At the r2SCAN + T-matrix and Boltzmann transport level, P on O's site in rutile SnO2 [P42/mnm] (charge +3, P relaxed off the site, like an interstitial beside a vacancy, no free-carrier scattering, averaged over directions) (remark: this method missed its lab check on dopants that give free carriers; the defect's scattering is probably a little low) shows a critical defect concentration for a 10% drop in κ_L at 300 K of 5.2e+18 per cm³ and a critical defect concentration for a 50% drop in κ_L at 300 K of 7e+19 per cm³.
According to r²SCAN, an O atom (bonded to 1 In and 3 Ga; 2.72 Å from the defect) at an O vacancy holding two H (charge +2; as one H on metal and a hydroxyl; the missing O was bonded to 3 Ga; nearest metals Ga at 1.8 Å, Ga at 2.3 Å, Ga at 2.7 Å, Ga at 3.0 Å and Ga at 3.0 Å) in non-crystalline In-Ga oxide of metal composition In:Ga = 1:2 (remark: not checked against measurements; a learned potential made the glass; without the cell's charged background, about 0.2 eV higher per unit of positive charge; with the core hole its sign may differ) has an initial-state O 1s binding energy relative to the average for oxygen in the defect-free film of 0.79 eV and an O 1s binding energy shift without final-state effects, relative to the same atom in the absence of the defect of 0.03 eV.
According to r²SCAN, an O atom (bonded to 2 In and 2 Zn; 2.78 Å from the defect) at an O vacancy holding one H (charge -1; as H on metal; the missing O was bonded to 1 In and 3 Zn; nearest metals Zn at 1.3 Å, In at 2.0 Å, Zn at 2.1 Å, Zn at 2.3 Å and Zn at 3.1 Å) in non-crystalline In-Zn oxide of metal composition In:Zn = 1:3 (remark: such values missed their lab check; a learned potential made the glass; it may ionize in a larger cell; metals trap two of the electrons, and in HSE06 such forms are almost never as stable as charge +1) has a C_Q (e²qQ/h) of ¹⁷O of 1.66 MHz and an electric field gradient asymmetry parameter of 0.75.
At the r²SCAN level, Bi diffusion by exchange with a vacancy in niobium metal [Im-3m, cubic] (on Nb's site, paired with a vacancy of Nb) (remark: this method missed its lab check on differences between solutes) shows an activation energy of diffusion with equilibrium vacancies of 3.21 eV and an extrinsic diffusion activation energy (fixed vacancy concentration) of 0.42 eV.
According to ωB97M-V//ωB97X-D3(BJ), the gas-phase dissociative electron attachment e⁻ + WCl5(OtBu) → WCl4(OtBu) + Cl⁻ (remark: not checked against measurements; far from the other functionals) has a thermodynamic threshold (T = 0 K) of -1.54 eV.
At the r2SCAN+rVV10 on rescaled PBEsol geometries level, the step running along [-12-10] that results from misorientation towards (0001) on the (10-11) surface of cobalt [P6_3/mmc, hexagonal] (unreconstructed, terrace ending in a close pair of planes, one layer high, from the vicinal (30-34) surface with terraces 14.5 Å wide, second lowest-energy edge termination in PBEsol, whose least coordinated atom is Co with 7 neighbours) (remark: such dipoles came out smaller than the few measured ones) shows a dipole moment per step-edge period μ_step (positive for a work function decrease) of 0.076 D.
According to r²SCAN, a periodically ordered alloy containing 1 Zr_Ti per 8 Ti lattice sites in titanium mononitride [Fm-3m, cubic] (neutral Ti7ZrN8 cell of symmetry Fm-3m, in tension along [100], other stresses relaxed) has a d_min(Ti–N) at peak stress (neighbor pairs of the unstrained lattice) of 2.04 Å, a d_max(Ti–N) at peak stress over pairs that are neighbors at zero strain of 2.47 Å, a d_min(Zr–N) at peak stress (neighbor pairs of the unstrained lattice) of 2.16 Å and a d_max(Zr–N) at peak stress over pairs that are neighbors at zero strain of 2.46 Å.
According to HISS + one-dimensional multiphonon theory with HSE06 coupling, the C_i defect in monoclinic zirconium oxide [P2_1/c, monoclinic] (net spin 1 μB at charge +3 and 0 μB at charge +2, in a metastable form at charge +3) (remark: one charge is never the lowest (negative U); the host also self-traps holes; the repulsion is overstated; such values missed their lab check badly, and real capture can be far faster) has a direct MPE hole capture cross section at 300 K (initial charge +2) of 6.1e-19 cm².
At the r2SCAN with HSE06 band edges level, the Bi_Y defect in yttrium aluminum garnet (Y3Al5O12) shows a ZPL energy for electron capture by the +1 charge state of 4.66 eV, a Franck-Condon shift d_FC for capture of an electron by a center of charge +1 of 0.83 eV, an average phonon energy for electron capture in charge state +1 of 75 meV, a lower bound on the HR factor for electron capture at charge +1 of 11.1, a classical barrier for nonradiative electron capture in the +1 charge state of 4.38 eV and an emission FWHM at 300 K for electron capture in charge state +1 of 0.62 eV.
At the GGA-PBEsol level, Mo substituting for Ni at the Σ5 (310)[001] symmetric tilt grain boundary in CsCl-type NiAl (1.29 solute atoms per nm²) (remark: not checked against measurements) shows a segregation energy at the most favorable site relative to the corresponding bulk NiAl site, negative if segregating of -1.05 eV.
According to r2SCAN+rVV10, a neutral In atom on Si's site in clean P-terminated Si(001) (2×1) (2.36 nm² cell) (remark: its k-points omit Γ, so the gap may be too wide) has a highest occupied level of the slab (with In in the ninth atomic layer, relative to vacuum) of -5.79 eV and a lowest unoccupied level of the slab (with In in the ninth atomic layer, relative to vacuum) of -5.68 eV.
According to PBEsol on HSE06 geometries, the (Si_Hf–Si_Hf) defect complex in zircon-type hafnium orthosilicate (charge +2, spin 1, about C1 symmetry, nucleus: Si with 4 O at 1.60 to 1.70 Å, 1.7 Å from the atom with the most spin) has a spin density integrated over the atom's Voronoi cell of -0.006 electrons.
According to optB88-vdW on rev-vdW-DF2 geometries, an ordered monolayer of the sulfonic acid C4H10O3S (R-SO3H → RSO3* + H*, R = butyl, H* on a surface anion) on bare β-Ga2O3(010) (2.91 molecules per nm², 2 per cell) (remark: this kind of calculation missed its lab check; such changes were mostly too negative) has a work function shift relative to the uncoated surface, from the vacuum potential step in the absence of band bending of -0.48 eV.
According to rev-vdW-DF2, CH2CH(O)CCH* + O* -> CHCCH(CH)O* + OH* on Rh (100) (remark: this method missed its lab check) has a reaction barrier referenced to the separately adsorbed reactants of 1.06 eV.
According to r2SCAN+rVV10, a surface Mo atom (bonded to H and 10 Mo, and to C of the adsorbate; level with the adsorbate-free surface's top heavy atom; one of 2 alike) beside reacted NiCp2 (split into C10H9Ni (on Mo) and H (on Mo)) on bare Mo(110) (coverage 0.89 per nm²) (remark: other products may be lower) has a d_Mo-H of 2.13 Å, a minimum bond distance r_min(Mo–Mo) of 2.63 Å, a largest bonded Mo–Mo distance of 3.14 Å and a Mo–C bond length to the adsorbate of 2.38 Å.
According to r2SCAN+rVV10, the band of the antisymmetric C-H stretch of CH3 bonded to O (2 modes per cell) at the reacting site before the step OMe* → O* + CH3* (earlier: OMe is adsorbed alone) on bare Ru(0001) (1.0 nm² cell) (remark: such values missed their lab check in r2SCAN+rVV10) has an intensity-weighted average harmonic wavenumber of 3096 1/cm, an anharmonic wavenumber ν̃_anh (Morse approximation) of 2964 1/cm and a harmonic frequency with H replaced by D of 2298 1/cm.